Simulation summary

compound	space group	case	expt.	functional	remark	result
Ta5Nb4Pt	P4/mmm	-	-	r²SCAN+SOC	-	mean density of states in a window of roughly ±0.2 eV centred on E_F 1.048 states/eV per atom
Pt2PdGe	Fmmm	-	-	PBEsol	-	mean density of states in a window of roughly ±0.4 eV centred on E_F 0.344 states/eV per atom
YInSnBr6(11-20) surface	P312	3.7 Å film	-	r²SCAN	-	electron affinity 3.81 eV
Mg3Au	P63cm	In_Au, 1 in 6	-	r²SCAN	-	mean density of states in a window of roughly ±0.4 eV centred on E_F 0.267 states/eV per atom
TiMn2S6	C2/m	two-dimensional structure, 2 layers	-	rVV10	-	cleavage energy 0.42 J/m²
IrPdSi2(001) surface	P21/m	12.1 Å film	-	HSE06	-	mean density of states in a window of roughly ±0.2 eV centred on E_F 0.244 states/eV per atom
YCoSi	P4/nmm	-	-	PET-OMat-S (machine-learned potential)	-	incompressibility 90 GPa
Ga2AsSb	P1	Te_As (site 2 of 2), 1 in 8	-	BEEF-vdW	doubtful	substitutional energy 0.38 eV
Cr3C2	Cmcm	Mo_Cr (site 2 of 2), 1 in 18	-	r²SCAN	-	substitutional energy 0.11 eV
K5AuCl4(010) surface	C2/m	8.9 Å film	-	HSE06	-	average nearest-neighbor distance 3.087 Å; slab thickness between the outermost nuclei 7.374 Å; shortest interatomic distance d_min 3.033 Å
LaRhSi2(010) surface	P21/m	8.2 Å film	bulk LaRhSi2 (oC16 (CeNiSi2 type), Cmcm): band gap = 0 eV (a metal, no gap)	HSEsol+SOC	-	computed band gap E_g 0.00 eV
K2TeBr4I2	C2/m	neutral K vacancy, 36-atom cell, from the pure elements	-	r²SCAN+rVV10	-	formation enthalpy 4.61 eV
8H-SiC	-	Zn_Si (site 4 of 4), 3.12% Zn	-	r²SCAN	doubtful: the moment doesn't fit the electron count, so bands are partly filled on this k-mesh	total magnetic moment per cell 0.875 Bohr magnetons; maximum atom-resolved spin moment 0.129 Bohr magnetons
TiTaMo4(100) surface	Cmmm	8.9 Å film	-	PET-OMAD-S (machine-learned potential)	-	surface energy 2.79 J/m²
Sr2H2BrI	P4mm	Te_Br, 1 in 4	-	LDA	-	total magnetic moment per cell 0.926 Bohr magnetons; maximum atom-resolved spin moment 0.260 Bohr magnetons
Na2SrSnCl6	R3	K_Na (site 1 of 2), 1 in 8	-	B1WC	-	computed largest energy gap near the Fermi level 4.825 eV; computed energy separation between the highest filled and lowest empty states 4.825 eV
LaO2(010) surface	C2/m	10.2 Å film	-	LDA	-	E_vac − E_VBM 3.84 eV
Mg2Y3In(110) surface	P4/mmm	8.0 Å film	-	r²SCAN	-	surface energy 1.04 J/m²
W6Ni7	R-3m	(10-11) surface, 8.0 Å film	-	vdW-DF3-opt1	-	mean density of states in a window of roughly ±0.2 eV centred on E_F 1.111 states/eV per atom
SrMg5Te5Se	Cm	-	-	HSE06	-	energy relative to the composition-weighted average of SrMg5Te6 and SrMg5Se6 in their C2/m forms 13.17 meV/atom
LiSn3BiTe5(11-20) surface	R3m	8.8 Å film	-	LAK	doubtful: it includes the strain energy of another functional's geometry	surface energy 0.12 J/m²
Sr2CdAs2	Cmc21	Sn_As (6-fold site), 1 in 12	-	HSE06	-	computed largest energy gap near the Fermi level 0.513 eV; computed energy separation between the highest filled and lowest empty states 0.335 eV; total magnetic moment per cell 1 Bohr magnetons; maximum atom-resolved spin moment 0.282 Bohr magnetons
V2Pt3Zn(110) surface	P4/mmm	5.8 Å film	-	BEEF-vdW	-	computed band gap E_g 0.00 eV
Cs2Al2P2S	C2/m	neutral P-on-S antisite, 35-atom cell, from the pure elements	-	SevenNet-0 (machine-learned potential)	-	formation enthalpy 2.20 eV